| formula | symmetry | case | method | distance between Ce and its nearest neighbor P in the 0 charge state [Å] | Ce displacement from the ideal lattice site, charge state 0 [Å] |
|---|---|---|---|---|---|
| Ga₃AlP₄ (gallium aluminum phosphide) | P4̄3m | Ce-for-Al substitution (Ce_Al), an ordered alloy | HSE06 | 2.71 | 0.10 |